DFT results

Crystal; Space group; Case; Method; Remark; Result
monoclinic hafnium oxide; P21/c; F_O, energetically preferred configuration in each charge state; DD-r²SCAN; not checked against measurements; "transition level above valence band (0/-1) 6.21 eV; pressure coefficient of the transition level's height above the valence band (0/-1) 18 meV/GPa; pressure coefficient of the transition level's depth below the conduction band (0/-1) -10 meV/GPa"
α-tin monoxide; -; Gd_Sn; HSE06 + a hydrogenic model with r²SCAN's band mass; "an unsure finite-size correction; this method missed its lab check; 4f levels left out"; "transition level above valence band (+1/0) 0.33 eV; transition level below conduction band (+1/0) 0.01 eV"
low quartz (silica); -; Fe_i, total magnetic moment 4 μB for q = +2 and 3 μB for q = +1; DD-r²SCAN; -; "transition level above valence band (+2/+1) 5.80 eV; transition level below conduction band (+2/+1) 4.78 eV"
C; Fd-3m; Ti on C's site, in its lowest form at each charge; r²SCAN; -; "transition level above valence band (0/-1) 3.68 eV; pressure coefficient of the transition level's height above the valence band (0/-1) 7 meV/GPa; pressure coefficient of the transition level's depth below the conduction band (0/-1) -2 meV/GPa"